Simulation summary

With r²SCAN, we obtain for Ba2Rh3O9 (space group I23) a g(EF) of 0.40 per eV per atom. With r²SCAN+rVV10, we obtain for LaZnInSe3 (space group Pnma) a ΔE_hull of 84 meV/atom, a crystal binding energy relative to isolated atoms of 4.06 eV atom⁻¹ and a volumetric mass density of 5.82 g/cm3.